Simulation summary

La4Se3SPo2 (Cm) / r2SCAN / relative permittivity εr (electronic contribution, averaged over directions) 7.505 / long-wavelength index of refraction (isotropic average) 2.740
CdSr2O3 (Imm2), +2.4% (001) biaxial strain, out-of-plane dimension fixed / PBEsol / mean nearest-neighbour distance 2.396 Å
CoLaAs (I4_1md), using the LaRhAs cell parameters / r2SCAN / net magnetic moment μ 0.3 μ_B/atom
KRbO (F-43m) / LDA / ν (Hill average) 0.345 / longitudinal wave velocity of the polycrystalline aggregate 3.813 km/s / polycrystalline transverse sound velocity 1.854 km/s / Debye temperature from elastic constants 223.4 K
AlTlSrTeSe3 (Aem2) / PET-OMAD-S (machine-learned potential) / volume 30 Å3/atom
HfK2Cl2I4 (C2/m) / PBEsol / formation energy per atom -1.6 eV/atom
HgCdSTe (R3m), biaxial ε∥ = -1.2%, (10-10) plane / r2SCAN / volume 30 Å3/atom
RhAgRb2H6 (P-3m1) / r2SCAN+D3(BJ)-ATM (remark: without LO-TO splitting) / highest-frequency Γ mode without LO–TO splitting 1833 1/cm
PbSnCd2Ge2P2As2 (P1) / PBEsol / volume 24 Å3/atom
AgYS2 (P2_12_12_1) / PBEsol / conduction-band effective mass 0.66 mₑ
AgKRb4Te2H2 (I4/mmm) / r2SCAN / volumetric mass density 3.912 g cm⁻³ / mean nearest-neighbour distance 2.764 Å / length of lattice vector a 8.025 Å / c lattice constant 9.833 Å / average distance between K and its 2 nearest neighbours 3.154 Å / average distance between Ag and its 2 nearest neighbours 1.763 Å
Zr4YO9 (P1), under an applied pressure of 10 GPa / MS-PBEl / density of electronic states g(E) within roughly 0.4 eV on either side of the Fermi level 0.265 states/eV per atom
InRhBr6 (C2) / rVV10 / Voigt–Reuss–Hill shear modulus 9.71 GPa / E_VRH 25.07 GPa / ν (Hill average) 0.291
PdNa3 (I4/mmm) / HSE06 / formation energy per atom -0.1 eV/atom
Ne (Pm-3n) / LDA / lowest ω_opt(Γ) (< 0 if imaginary) 45.71 1/cm
chalcopyrite TlAgSe2, biaxial ε∥ = -2.25%, (100) plane / r2SCAN / c lattice constant 11.99 Å / volumetric mass density 6.753 g cm⁻³ / mean nearest-neighbour distance 2.646 Å / min. Se–1NN distance 2.630 Å / longest Se–neighbour distance in the first coordination sphere 2.687 Å / out-of-plane strain ε⊥ for the (100) orientation 3.393 %